| formula | case | functional | remark | result |
|---|---|---|---|---|
| gas-phase reaction Cu(hfac)(PMe3) → Cu(hfac) + PMe3 | hfac: hexafluoroacetylacetonato | PBE0-D3(BJ) | this method missed its lab check | BDE_298 198.2 kJ/mol; entropy of reaction, ΔS_rxn (T = 298 K, P = 1 bar) 149 J/(mol K) |
| gas-phase reaction Mg(dmap)2 → Mg(dmap) + dmap | dmap: 1-dimethylamino-2-propoxo | CCSD(T)//PBE0-D3(BJ) | not checked against measurements | BDE_298 508.9 kJ/mol |